Simulation summary

r2SCAN+SOC predicts that the (11-20) Zr2PbC MAX phase surface (d_slab = 5.1 Å) (remark: doubtful: it includes the strain energy of another functional's geometry) has a surface energy per unit area of 1.82 J/m2.
HSE06 predicts that the (100) In3NSb2 surface (I-4m2) (d_slab = 8.4 Å) (remark: doubtful: it includes the strain energy of another functional's geometry) has a surface energy per unit area of 0.25 J/m2.
HSE06 predicts that the (11-20) RuIrNi2Al4 surface (R-3m) (d_slab = 4.1 Å) (remark: doubtful: it includes the strain energy of another functional's geometry) has a surface energy per unit area of 2.04 J/m2.
optB88-vdW gives the (100) Cs2PdHgCl6 surface (I4/mmm) (d_slab = 3.7 Å) (remark: doubtful: it includes the strain energy of another functional's geometry) a surface energy per unit area of 0.31 J/m2.
PET-MAD-S 1.6 (machine-learned potential) gives the (001) surface of TiNbAu (P4/nmm) (9.2 Å film) a surface energy per unit area of 1.41 J/m2.
r2SCAN+rVV10+SOC predicts that the (100) surface of Ca2Pd3 (P4/mbm) (10.5 Å film) (remark: doubtful: it includes the strain energy of another functional's geometry) has a surface energy per unit area of 1.22 J/m2.
PBEsol gives the (110) surface of Au5AgZn4 (P4/mmm) (6.4 Å film) a surface energy per unit area of 1.02 J/m2.
r2SCAN gives the (001) Ca2MgS3 surface (Immm) (d_slab = 11.6 Å) a surface energy per unit area of 0.99 J/m2.
MACE-MPA-0 (machine-learned potential) predicts that the (110) Sc5Co4Pd surface (P4/mmm) (d_slab = 6.5 Å) has a surface energy per unit area of 1.54 J/m2.
PBEsol predicts that the (001) Sr2VN3 surface (C2/c) (d_slab = 18.3 Å) has a surface energy per unit area of 1.00 J/m2.
PBEsol predicts that the (100) Rb3AuSn4 surface (Pmmn) (d_slab = 14.1 Å) has a surface energy per unit area of 0.25 J/m2.
r2SCAN gives the (100) surface of HfCu4Zn4 (I4/mmm) (8.4 Å film) a surface energy per unit area of 1.57 J/m2.